Computed values

According to hybrid DFT (HSE06), V2Cr3 in I4/mmm has a density of states within about 0.4 eV of the Fermi energy of 0.559 states/eV per atom.

At the optPBE-vdW level, AlP3 in R-3m shows an average volume per atom of 17.6 A^3/atom.